Simulation summary

## cubic rubidium telluride in Fm-3m, cubic, at the lattice parameters of K2Te
GW (G₀W₀@PBE) results
computed E_g (direct): 4.032 eV

## cubic SrAl2 in Fd-3m, cubic, at the lattice parameters of LaAl2
DFT-PBE results
lowest ω_opt(Γ) (< 0 if imaginary): 137.4 cm^-1

## LaRh2Si2 in I4/mmm
DFT-PBEsol results
density of states N(E) averaged over approximately E_F ± 0.2 eV: 0.519 states/eV per atom
modulus of rigidity (Hill average): 87.42 GPa
Hill Young's modulus E_H: 218.1 GPa
elastic modulus C11: 249.7 GPa
elastic modulus C12: 125.5 GPa
elastic modulus C13: 93.92 GPa

## alpha-Zr2N2S
DFT-PBEsol results
computed E_g (direct): 1.575 eV

## tetragonal tin monosulfide in P4_2/mmc, tetragonal
DFT-PBEsol results
density of states N(E) averaged over approximately E_F ± 0.2 eV: 0.504 states/eV per atom
avg. Fermi velocity v_F: 4.718 10⁵ m/s

## beta-cristobalite silica in I-42d, tetragonal, (001) biaxial strain, ε = +2.25%
DFT-PBEsol results
speed of sound (shear waves, polycrystal): 3.651 km/s
Debye temperature from elastic constants: 472.1 K
observed: unstrained SiO2 (amorphous): transverse speed of sound 3.764 km/s (293 K, fused silica); unstrained SiO2 (hexagonal, P3121): Debye temperature 602 K (from elastic constants, from elastic data)

## cubic KAlSi in F-43m, cubic
PBEsol+D3(BJ) results
electron effective mass: 0.05 m0

## β-tin in I4_1/amd, tetragonal, (001) biaxial strain, ε = +0.8%
PET-OMAD-S (machine-learned potential) results
remark: without LO-TO splitting
ω_max(Γ): 124 cm^-1
observed: Sn (β-Sn, I41/amd): highest zone-centre phonon 126.6 cm⁻¹ (Γ5 mode, zero-pressure value of fit to pressure data, Raman spectroscopy)

## 6H-SiC in P63mc, +2.4% biaxial strain in the (11-20) plane
DFT-PBE results
computed E_g (direct): 2.973 eV
observed: unstrained SiC (cubic, F-43m): smallest direct gap 6.0 eV (300 K)

## rutile tin dioxide in P4_2/mnm, tetragonal, (001) biaxial strain, ε = +0.75%
DFT-PBEsol results
strain perpendicular to the (001) plane: -0.513 %

## T2-MgAl2C2 in P-3m1, at 2 GPa
DFT-r2SCAN results
electron effective mass: 0.35 m0

## tetragonal ordered CdS0.5Se0.5 in P-4m2, tetragonal, uniaxially strained by +2% along [001]
DFT-PBEsol results
V/N: 26.6 Å^3/atom

## epsilon-hafnium dihydride, (001) biaxial strain, ε = -1.6%
RPBE results
computed band-gap energy: 0.00 eV

## defect chalcopyrite ZnGa2S4 in I-4
HSE06@PBE results
computed band-gap energy: 3.52 eV

## NiAs-type SnCu in P63/mmc, at 2 GPa
DFT-PBEsol results
density of states N(E) averaged over approximately E_F ± 0.2 eV: 0.305 states/eV per atom
avg. Fermi velocity v_F: 11.41 10⁵ m/s
polarization-averaged intraband plasma energy: 8.300 eV
Drude ħω_p (ab-plane component): 8.627 eV
intraband plasma energy for polarisation parallel to the c axis: 7.603 eV
directionally averaged resistivity–mean free path product: 8.866 10⁻¹⁶ Ω m²

## γ-copper(I) chloride
GLLB-SC results
electron effective mass: 0.30 m0
observed: electron mass 0.42 m_e (zinc blende)

## NbMo2Pt in P42/mmc
PET-MAD-S 1.6 (machine-learned potential) results
elastic modulus C44: 54.21 GPa
polycrystalline Poisson's ratio ν (Hill average): 0.352
polycrystalline longitudinal elastic wave velocity v_l: 4.901 km/s
speed of sound (shear waves, polycrystal): 2.342 km/s
Debye temperature from elastic constants: 310.6 K

## tetragonal LaMo2B2 in I4/mmm, tetragonal
DFT-PBEsol results
E_f: -0.10 eV atom⁻¹

## GaAlSb2 in P-4m2, +2.25% biaxial strain in the (001) plane, other dimensions held
DFT-PBEsol results
computed band-gap energy: 0.18 eV

## tetragonal In2AlAs2Sb in I-4m2, tetragonal
DFT-PBEsol results
elastic modulus C44: 33.14 GPa
polycrystalline Poisson's ratio ν (Hill average): 0.294
Vickers hardness H_V from an empirical formula: 3.909 GPa
polycrystalline longitudinal elastic wave velocity v_l: 4.143 km/s
speed of sound (shear waves, polycrystal): 2.236 km/s
Debye temperature from elastic constants: 244.1 K

## zinc-blende aluminum phosphide, (001) biaxial strain, ε = -1%
PBE0 results
computed band-gap energy: 2.99 eV
observed: unstrained AlP (zinc blende, F-43m): band gap 2.43 eV (298 K)

## marcasite-type iron diphosphide in Pnnm, orthorhombic
DFT-PBE results
electron effective mass: 1.25 m0

## tetragonal YAlN2 in P4/nmm, tetragonal
SCAN results
remark: doubtful
electron effective mass: 0.28 m0

## cubic CdAg in Pm-3m, cubic
DFT-PBE results
compression modulus: 76 GPa